Simulation summary

* zinc blende GaN with Sc on 58.3% of the cation sites, stress-free, one quasi-random Sc28Ga20N48 cell: HSE06 on r2SCAN+rVV10 geometries (remark: not checked against measurements) energy relative to the wurtzite phase 121.9 meV per formula unit
* zinc blende Zn0.67Mg0.33O with Ge on 2.08% of the cation sites and compensating vacancies on 2.08% of the cation sites, stress-free, one quasi-random Zn30Mg16GeO48 cell: PBEsol (remark: not checked against measurements) energy relative to the wurtzite phase 28.7 meV per formula unit